DFT results

r2SCAN run on MgLi₂C [P6₃/mmc] finished: average volume per atom = 11.4 Å3/atom
r2SCAN+U+rVV10 run on CoRbO₂ [P4/nmm] finished: E_f = -1.38 eV/atom
PBE run on CdF₃ [Im-3] finished: magnetization M = 0.00 Bohr magnetons per atom
r2SCAN run on Zr₃H₂ [Immm] finished: magnetization M = 0.00 Bohr magnetons per atom
r2SCAN run on CoCuCs₂S₂Cl [I-4m2] finished: E_f = -1.18 eV/atom
r2SCAN+D3 run on guanajuatite (bismuth selenide) finished: E_f = -0.43 eV/atom [expt.: Bi2Se3 (R-3m): formation enthalpy -33.9 kcal/mol (298 K, free-energy function of solid estimated, Knudsen effusion)]
PET-OMat, harmonic (on a structure that the potential relaxed and DFT didn't) run on FeK₂O₃ [Cmcm] finished: lowest Γ-point optical phonon frequency from a machine-learned potential (negative if imaginary) = -157 1/cm, highest Γ-point phonon frequency without LO-TO splitting (machine-learning potential) = 605 1/cm, lowest cell-doubling zone-boundary phonon frequency (MLIP, imaginary modes shown as negative) = -164 1/cm, MLIP minimum phonon frequency ω_min (negative if imaginary, otherwise 0) = -164 1/cm, highest phonon frequency from a machine-learned interatomic potential = 605 1/cm
PBE run on Tb2PdCd [Fm-3m] (remark: 4f moments left out) finished: magnetization M = 0.00 Bohr magnetons per atom
r2SCAN run on Mg2NBr [P-3m1] finished: average volume per atom = 19.3 Å3/atom
r2SCAN run on SnZnY [P3m1] finished: B0 = 69 GPa
PBEsol run on Pd₆LuCaGe [R3m] finished: magnetization M = 0.00 Bohr magnetons per atom
r2SCAN run on Rh₄SrSi₄ [P4₂/nmc] finished: E_f = -0.83 eV/atom
r2SCAN run on Hg3SnF6 [R-3] finished: magnetization M = 0.00 Bohr magnetons per atom
r2SCAN+rVV10 run on Mg3PoSe2 [P63/mmc] finished: E_f = -1.16 eV/atom
r2SCAN run on pyrite-type PbO2 [Pa-3] finished: magnetization M = 0.00 Bohr magnetons per atom
r2SCAN run on MgZnO2 [R-3m] finished: E_f = -2.27 eV/atom